First-principles data

Experiment gives CuI (F-43m) a static permittivity of 6.5. PBEsol+D3(BJ) predicts that γ-copper(I) iodide (F-43m) (remark: doubtful) has an ε(0) of 7.5.
DFT-PBE predicts that tantalum pentoxide (Ta2O5) (Pmmn) (-0.5% uniaxial strain along [001]) has a hole effective mass (harmonic mean over directions) of 2.215 m_0, a strain energy per atom of 0.413 meV atom⁻¹ and a σ (uniaxial, tension positive) of -1.741 GPa.
r2SCAN+D3(BJ) gives Mo4S4SeTe3 (Pm) a hole effective mass (harmonic mean over directions) of 1.178 m_0.
rVV10 predicts that AlBNAs (P-6m2) has a hole effective mass (harmonic mean over directions) of 0.175 m_0.
PET-OMat-S (machine-learned potential) gives LiScN2I2 (P21/c) a cell volume per atom of 29.0 Å³/atom.
GLLB-SC gives aluminum selenide (Al2Se3) (R3) (+2.25% biaxial strain in the (0001) plane) a hole effective mass (harmonic mean over directions) of 1.609 m_0.
r2SCAN+rVV10 predicts that SnAsBr (P3m1) has an E_f of -0.33 eV atom⁻¹.
HSE06@PBE predicts that ordered In0.5Ga0.5Se (P-6m2) (-0.8% biaxial strain in the (0001) plane) has a computed energy band gap of 1.42 eV.
DFT-PBEsol predicts that ZrGeN2 (P4/mmm) has a frequency of the lowest Γ-point optical mode (negative values denote imaginary frequencies) of -160.0 cm^-1.
SevenNet-l3i5 (machine-learned potential) gives LiAgTa2O6 (R3) (remark: without LO-TO splitting) a highest Γ-point phonon frequency of 886 cm^-1.
DFT-PBE predicts that a sheet of manganese(II) iodide (MnI2) (remark: not the ground state) has an electron affinity (EA) of 4.33 eV.
DFT-PBEsol gives Ge2Si (I-4m2) (+2% biaxial strain in the (001) plane) a cell volume per atom of 22.5 Å³/atom.
rSCAN gives CoNi3Ge2Si2 (Pm) (-2.25% biaxial strain in the (001) plane) a DOS within ~0.2 eV of E_F of 0.298 states/eV per atom.
DFT (LDA) gives InVP2Cl2 (Pm) (+1% biaxial strain in the (100) plane, other dimensions held) a magnetic moment per atom of 0.33 Bohr magnetons per atom.
DFT-PBEsol gives ordered In0.5Ga0.5N (Pmc21) (+1.5% uniaxial strain along [010]) (remark: without LO-TO splitting) a highest Γ-point phonon frequency of 642 cm^-1.
SevenNet-l3i5 (machine-learned potential) predicts that WNiAl3 (I4mm) has a cell volume per atom of 13.9 Å³/atom.
DFT-PBEsol predicts that YSc2Ga2N5 (Imm2) (on the lattice of YSc2In2N5) has a conduction-band effective mass of 0.15 m_0.
DFT-PBEsol predicts that a sheet of gallium telluride (GaTe) (on the lattice of GaSe) has a frequency of the lowest Γ-point optical mode (negative values denote imaginary frequencies) of 41.60 cm^-1.
DFT-PBEsol gives LuMnHg2 (P4/mmm) (-2% biaxial strain in the (100) plane) a DOS within ~0.4 eV of E_F of 0.677 states/eV per atom, a maximum local spin moment of 3.732 μB, a strain energy per atom of 5.041 meV atom⁻¹ and an average of the two in-plane principal stresses (tension taken as positive) of -1.744 GPa.
rigid-ion Morse (force field) predicts that MgZn2O3 (Cm) has an energy relative to the Imm2 ordering of 0.563 meV atom⁻¹.
PBE+D3(BJ) predicts that Cs2AgGaCl6 (P-3m1) (+0.8% uniaxial strain along [0001]) has a conduction-band effective mass of 0.70 m_0.
DFT-PBE predicts that Mg2Hg2SeTe3 (Cm) has an average distance from the Mg site to its 4 nearest neighbors of 2.771 Å.
HSE03 gives HfTiNi2Sn2 (Pmn21) (+3% biaxial strain in the (100) plane) a computed energy band gap of 0.22 eV.
MACE-MPA-0 (machine-learned potential) gives LaScO3 (C2/m) (-1.5% biaxial strain in the (100) plane, other dimensions held) a strain energy per atom of 6.287 meV atom⁻¹ and an average of the two in-plane principal stresses (tension taken as positive) of -4.205 GPa.
DFT-PBE predicts that BaZnSe2 (P3m1) (at 1.5 GPa) has a cell volume per atom of 32.9 Å³/atom.
DFT-PBEsol predicts that MgNd2Cu2 (P4/mbm) (-2.4% biaxial strain in the (001) plane, other dimensions held) has a magnetic moment per atom of 1.48 Bohr magnetons per atom.
HSE06@PBE predicts that LuGaYN3 (Imm2) (at 6 GPa) has a computed energy band gap of 2.24 eV.
DFT-PBEsol gives AlGaPAs (C2) a cell volume per atom of 21.5 Å³/atom.
DFT (r2SCAN) gives rock-salt lanthanum antimonide a DOS within ~0.4 eV of E_F of 0.120 states/eV per atom.
SCAN predicts that RhCu (P-6m2) has a cell volume per atom of 12.7 Å³/atom.
DFT (r2SCAN) gives Ba2RuNbO6 (Fm-3m) (remark: doubtful: it includes the strain energy of another functional's geometry) an E_f of -2.67 eV atom⁻¹.
DFT-PBE predicts that TaNbO5 (Pm) has a cell volume per atom of 14.1 Å³/atom.